r²SCAN gives Sc<sub>5</sub>Sb<sub>4</sub>S (space group I4/mmm) a mean interband contribution to Im ε between 800 and 2500 nm of 13.4, a ⟨σ<sub>abs</sub>⟩/V over the 700–1350 nm band for a small sphere in H₂O of 6.3 μm² per μm³ and a ⟨σ<sub>abs</sub>⟩/V over the 400–700 nm band for a small sphere in H₂O of 13.7 μm² per μm³. r²SCAN gives YNi<sub>3</sub>Si<sub>2</sub> (space group C2/m) a mean interband contribution to Im ε between 800 and 2500 nm of 35.5, a ⟨σ<sub>abs</sub>⟩/V over the 700–1350 nm band for a small sphere in H₂O of 5.5 μm² per μm³ and a ⟨σ<sub>abs</sub>⟩/V over the 400–700 nm band for a small sphere in H₂O of 19.1 μm² per μm³. r²SCAN predicts that Lu<sub>11</sub>Ge<sub>10</sub> (space group I4/mmm) has a mean interband contribution to Im ε between 800 and 2500 nm of 26.8, a ⟨σ<sub>abs</sub>⟩/V over the 700–1350 nm band for a small sphere in H₂O of 4.3 μm² per μm³ and a ⟨σ<sub>abs</sub>⟩/V over the 400–700 nm band for a small sphere in H₂O of 12.1 μm² per μm³. r²SCAN gives VCu (space group P4/nmm) a mean interband contribution to Im ε between 800 and 2500 nm of 35.0, a ⟨σ<sub>abs</sub>⟩/V over the 700–1350 nm band for a small sphere in H₂O of 3.26 μm² per μm³ and a ⟨σ<sub>abs</sub>⟩/V over the 400–700 nm band for a small sphere in H₂O of 11.1 μm² per μm³. r2SCAN+rVV10 gives Ti2NbBi (space group P42/mmc) a mean interband contribution to Im ε between 800 and 2500 nm of 42.9, a ⟨σ<sub>abs</sub>⟩/V over the 700–1350 nm band for a small sphere in H₂O of 4.6 μm² per μm³ and a ⟨σ<sub>abs</sub>⟩/V over the 400–700 nm band for a small sphere in H₂O of 13.5 μm² per μm³. r²SCAN predicts that ZrTi<sub>2</sub>O (space group Cmmm) has a mean interband contribution to Im ε between 800 and 2500 nm of 29.3, a ⟨σ<sub>abs</sub>⟩/V over the 700–1350 nm band for a small sphere in H₂O of 4.21 μm² per μm³ and a ⟨σ<sub>abs</sub>⟩/V over the 400–700 nm band for a small sphere in H₂O of 14.1 μm² per μm³. r²SCAN predicts that Sc<sub>2</sub>Mo (space group Cmcm) has a mean interband contribution to Im ε between 800 and 2500 nm of 36.8, a ⟨σ<sub>abs</sub>⟩/V over the 700–1350 nm band for a small sphere in H₂O of 5.6 μm² per μm³ and a ⟨σ<sub>abs</sub>⟩/V over the 400–700 nm band for a small sphere in H₂O of 13.0 μm² per μm³. r²SCAN predicts that Fe7Ni5 (space group P4/mmm) has a mean interband contribution to Im ε between 800 and 2500 nm of 15.4, a ⟨σ<sub>abs</sub>⟩/V over the 700–1350 nm band for a small sphere in H₂O of 5.6 μm² per μm³ and a ⟨σ<sub>abs</sub>⟩/V over the 400–700 nm band for a small sphere in H₂O of 13.8 μm² per μm³. r²SCAN predicts that Nb3C (space group Pmmn) has a mean interband contribution to Im ε between 800 and 2500 nm of 37.9, a ⟨σ<sub>abs</sub>⟩/V over the 700–1350 nm band for a small sphere in H₂O of 4.0 μm² per μm³ and a ⟨σ<sub>abs</sub>⟩/V over the 400–700 nm band for a small sphere in H₂O of 10.9 μm² per μm³. r²SCAN gives Sc<sub>3</sub>Pt<sub>2</sub>In<sub>3</sub> (space group P-62m) a mean interband contribution to Im ε between 800 and 2500 nm of 36.9, a ⟨σ<sub>abs</sub>⟩/V over the 700–1350 nm band for a small sphere in H₂O of 3.8 μm² per μm³ and a ⟨σ<sub>abs</sub>⟩/V over the 400–700 nm band for a small sphere in H₂O of 17.5 μm² per μm³. r²SCAN gives Sc<sub>12</sub>Ni<sub>6</sub>Bi (space group R-3) a mean interband contribution to Im ε between 800 and 2500 nm of 35.8, a ⟨σ<sub>abs</sub>⟩/V over the 700–1350 nm band for a small sphere in H₂O of 5.5 μm² per μm³ and a ⟨σ<sub>abs</sub>⟩/V over the 400–700 nm band for a small sphere in H₂O of 15.7 μm² per μm³. r²SCAN predicts that Ti<sub>6</sub>N (space group P-31m) has a mean interband contribution to Im ε between 800 and 2500 nm of 38.9, a ⟨σ<sub>abs</sub>⟩/V over the 700–1350 nm band for a small sphere in H₂O of 4.1 μm² per μm³ and a ⟨σ<sub>abs</sub>⟩/V over the 400–700 nm band for a small sphere in H₂O of 13.9 μm² per μm³.